formula	symmetry	method	remark	formation energy per atom [eV/atom]	measured
GaAlNP	Pmc21	DFT (LDA)	doubtful: it includes the strain energy of another functional's geometry	-0.69	-
ZrMoPt4	Pmmm, #47	DFT (r2SCAN)	-	-0.69	-
In2Ga2P3Bi	R3m	DFT (LDA)	doubtful: it includes the strain energy of another functional's geometry	-0.14	-
OsRuAs4	P2/m, #10	DFT (r2SCAN)	-	-0.39	-
Al2InGaAsSb3	Amm2, #38	hybrid DFT (HSE06)	-	-0.26	-
SrCo2As2	I4/mmm, #139	DFT (LDA)	doubtful: it includes the strain energy of another functional's geometry	-0.62	-
BaCu4Sb2	Cmmm, #65	DFT (r2SCAN)	-	-0.30	-
CaMgAu2Sn	I-4m2, #119	DFT (r2SCAN)	-	-0.61	-
ZnAlAsS	R3m, #160	PET-OMat-S (machine-learned potential)	-	-0.65	-
Zr3RuCd2	P4/mmm, #123	r2SCAN+D3(BJ)	-	-0.30	-
SrPtZn2Ga	Imm2, #44	OFR2	-	-0.55	-
Cs3TlF4	R3m, #160	DFT (LDA)	-	-2.58	-
Ag2O3	Fdd2, #43	DFT (LDA)	-	-0.26	formation enthalpy 0.0703 eV/atom (298 K)
InGa2AlAs4	P3m1, #156	DFT-PBEsol	-	-0.29	-
LaRuRhP2	I-4m2, #119	SevenNet-l3i5 (machine-learned potential)	-	-1.09	-
CsRhS2	Immm	DFT-PBEsol	-	-0.70	-
ZrNi2Hg3	P6/mmm, #191	r2SCAN+rVV10	-	0.23	-
LiZn2InSe4	I-42m, #121	vdW-DF2	-	-0.84	-
Ti2PtSi2	Immm	AM05	-	-0.92	-
ZrTi5Ga2N2	Amm2, #38	WC	doubtful: it includes the strain energy of another functional's geometry	-1.25	-
Zr2PdSb3	P-4m2, #115	DFT-PBEsol	-	-0.65	-
Ir2O3	R-3c	DFT-PBEsol	-	-0.35	-
MgLa2TiO6	R-3, #148	DFT (LDA)	-	-3.55	-
NbRh2Zn	P4/mmm, #123	RPA@r2SCAN	-	-0.49	-
SrCa3O4	Pm-3m, #221	DFT (r2SCAN)	-	-3.11	-
K2NaInBr4	P2/m, #10	hybrid DFT (HSE06)	-	-1.57	-
ScTi2Al4	I4/mmm, #139	DFT (r2SCAN)	-	-0.45	-
Co3IrGe4	Pm, #6	DFT-PBEsol	-	-0.29	-
Cs3RbCu2P2	Pm, #6	hybrid DFT (HSE06)	-	-0.33	-
Sr6PtAg	Amm2, #38	DFT (r2SCAN)	-	-0.34	-
BaCaSiS4	P21/m, #11	DFT-PBEsol	-	-1.65	-
PbZn4Te2Se3	Cm	DFT-PBEsol	-	-0.45	-